Task: estimate the LAK on r2SCAN geometries result for a metal with a share of the trapped electrons at an O vacancy holding one H (charge -1; with two electrons trapped on metals) in a-GaZnO (Ga:Zn = 1:5) (remark: such values missed their lab check; a learned potential made the glass; some sites may ionize in a larger cell; some sites aren't minima in HSE06; most sites are probably less stable than at charge +1).
Answer: size of the quadrupole coupling C_Q of ⁶⁷Zn, mean over the 19 sites where it's bonded to 3 O 18.9 MHz

Task: estimate the LAK on r2SCAN geometries result for the nearest metal to an H on metal at an O vacancy holding two H (charge 0) in a-GaZnO (Ga:Zn = 1:2) (remark: such values missed their lab check; a learned potential made the glass; some sites include a lasting rearrangement of the glass).
Answer: average magnitude of C_Q(⁶⁷Zn) over 7 such Zn sites 25.7 MHz, minimum magnitude of the ⁶⁷Zn quadrupolar coupling constant C_Q over 7 sites where that atom is Zn 14.0 MHz, ⁶⁷Zn NMR quadrupolar coupling magnitude abs(C_Q), highest of 7 Zn sites 52.6 MHz, SD (1σ) of abs(C_Q) for ⁶⁷Zn over 7 Zn sites 12.9 MHz, mean absolute ⁷¹Ga quadrupolar coupling constant C_Q over 7 sites where that atom is Ga 17.0 MHz and lowest gallium-71 quadrupolar coupling magnitude C_Q across 7 sites where the atom is gallium 11.6 MHz